Cu3Au(111)/SiO2(0001) (quartz structure)
functional: r2SCAN+rVV10 with HSE06 band edges
Φ_Bn: 2.68 eV

largely disordered Zn3Ti in contact with a-HfSiO4, with 2 interfacial O atoms per nm²
functional: r²SCAN
remark: a learned potential made the glass; this method failed its lab check
effective work function: 4.223 eV

In0.1875Al0.6875Ga0.125N/Al0.3125Ga0.6875N on GaN(0001)
functional: HSE06+SOC
E_c(Al0.3125Ga0.6875N) - E_c(In0.1875Al0.6875Ga0.125N): 0.117 eV
calculated energy gap of In0.1875Al0.6875Ga0.125N: 3.781 eV
calculated energy gap of Al0.3125Ga0.6875N: 3.795 eV

Li as an interstitial at the interface of SiO2 on Si(001), abrupt model, 0.42×10¹⁴ per cm²
functional: r²SCAN
remark: includes band bending; an idealized interface; this method failed its lab check
upward shift of the SiO2 band edges relative to silicon caused by the dopant: -0.92 eV